r²SCAN predicts that orthorhombic Cu₆SbAsSe₈ (space group #38) has a heat of formation of -0.2 eV/atom.
SOGGA predicts that DyCu2Si2 (space group I4/mmm) (remark: doubtful: it includes the strain energy of another functional's geometry) has a heat of formation of -0.7 eV/atom.
SCAN+rVV10 predicts that hexagonal ZrCuSn (space group #187) (remark: doubtful: it includes the strain energy of another functional's geometry) has a heat of formation of -0.5 eV/atom.
WC predicts that TiSe5 (space group Cmcm) (remark: doubtful: it includes the strain energy of another functional's geometry) has a heat of formation of -0.6 eV/atom.
r2SCAN+rVV10 predicts that orthorhombic MgZnSe₂ (space group #33) has a heat of formation of -1.1 eV/atom.
r²SCAN gives Ag2CdSiSe2Te2 (space group Fmm2) a heat of formation of -0.3 eV/atom.
PET-OMAD-S+D3(BJ) (machine-learned potential) gives Cd5HgSe6 (space group P31m) a heat of formation of -0.4 eV/atom.
PET-OMat-S (machine-learned potential) predicts that orthorhombic Ti₆CrMn₃Ir₂ (space group #38) has a heat of formation of -0.5 eV/atom.
MACE-MPA-0 (machine-learned potential) predicts that eulytine (Bi₄Si₃O₁₂) has a heat of formation of -2.2 eV/atom.
PBEsol gives RuCoPbO6 (space group P312) a heat of formation of -1.0 eV/atom.
SOGGA predicts that orthorhombic Eu₂SeS₃ (space group #44) (remark: doubtful: it includes the strain energy of another functional's geometry) has a heat of formation of -1.5 eV/atom.
rVV10 predicts that a sheet of NbWS3Se (space group Pm) (1 layer) has a heat of formation of -0.8 eV/atom.
PET-OMat-S (machine-learned potential) gives monoclinic Pb₂Cd₂Sn₄Te₃S₅ (space group #8) a heat of formation of -0.4 eV/atom.
PBEsol predicts that MgCd2Y3Au2Ag (space group Amm2) has a heat of formation of -0.6 eV/atom.
r²SCAN predicts that a nanosheet of monoclinic NbSn₃S₈ (space group #10) (1 layer) (remark: doubtful: it includes the strain energy of another functional's geometry) has a heat of formation of -0.6 eV/atom.
LDA predicts that monoclinic KNaZnSe₂ (space group #15) (remark: doubtful: it includes the strain energy of another functional's geometry) has a heat of formation of -1.0 eV/atom.